Calculated properties

Formula & Space group & Method & Result & expt. \\
\hline
Li2HgAl & F-43m & r²SCAN & density ρ 6.16 g cm⁻³; E_coh 2.12 eV atom⁻¹; total DOS at the Fermi energy 0.23 per eV per atom & - \\
CuAl & P2₁3 & r²SCAN & density ρ 5.64 g cm⁻³; E_coh 3.91 eV atom⁻¹; total DOS at the Fermi energy 0.244 per eV per atom & CuAl (body-centered orthorhombic): density = 5.13 g/cm³ \\
LiCN₂H & R3 & r²SCAN & density ρ 1.68 g cm⁻³; energy relative to competing phases 45 meV per atom; E_coh 4.66 eV atom⁻¹ & - \\
NaYGa₄ & P6̄m2 & r²SCAN & density ρ 5.49 g cm⁻³; E_coh 3.25 eV atom⁻¹; total DOS at the Fermi energy 0.07 per eV per atom & - \\
TlPm₂I₂ & R3̄m & rev-vdW-DF2 & density ρ 7.06 g cm⁻³; energy relative to competing phases 1 meV per atom; total DOS at the Fermi energy 0.38 per eV per atom & - \\
cubic spinel zinc aluminum sulfide & - & r2SCAN+rVV10 & density ρ 3.30 g cm⁻³; energy relative to competing phases -39 meV per atom; E_coh 4.29 eV atom⁻¹ & density = 3.3 g/cm³ (spinel, experimental density) \\
hexalithium uranate & R3̄m & r²SCAN & density ρ 4.20 g cm⁻³; energy relative to competing phases -25 meV per atom; E_coh 5.03 eV atom⁻¹ & - \\
tungsten(VI) dioxydiiodide & Imm2 & r2SCAN+D4 & density ρ 6.29 g cm⁻³; energy relative to competing phases -28 meV per atom & WO2I2 (phase not stated): density = 6.39 g/cm³ \\
DyCuOTe & P4/nmm & r²SCAN & density ρ 8.29 g cm⁻³ & - \\
Ca₅Ag₂Cd & I4/mcm & r²SCAN & density ρ 3.61 g cm⁻³; energy relative to competing phases -7 meV per atom; E_coh 2.44 eV atom⁻¹; total DOS at the Fermi energy 0.67 per eV per atom & - \\
LiSnSb & F-43m & r²SCAN & density ρ 5.68 g cm⁻³; energy relative to competing phases 125 meV per atom; E_coh 2.67 eV atom⁻¹; total DOS at the Fermi energy 0.08 per eV per atom & - \\
Ag₇BiO₈ & Fm3̄m & r²SCAN & density ρ 8.67 g cm⁻³; energy relative to competing phases 87 meV per atom; E_coh 3.07 eV atom⁻¹; total DOS at the Fermi energy 0.56 per eV per atom & - \\
HfBeZn & P6̄m2 & r²SCAN & density ρ 9.46 g cm⁻³; E_coh 4.11 eV atom⁻¹; total DOS at the Fermi energy 0.198 per eV per atom & - \\
HBO2 & P212121 & r2SCAN+rVV10 & density ρ 2.69 g cm⁻³; energy relative to competing phases 26 meV per atom; E_coh 5.60 eV atom⁻¹ & HBO2 (I, cubic, P-43n): density = 2.486 g/cm³ \\
BaIn₂Br₄ & Pmn2₁ & r2SCAN+rVV10 & density ρ 4.90 g cm⁻³; energy relative to competing phases 45 meV per atom; E_coh 3.39 eV atom⁻¹ & - \\
LiAuSn & P63/mmc & r²SCAN & density ρ 9.24 g cm⁻³; energy relative to competing phases 0 meV per atom; E_coh 3.18 eV atom⁻¹; total DOS at the Fermi energy 0.25 per eV per atom & - \\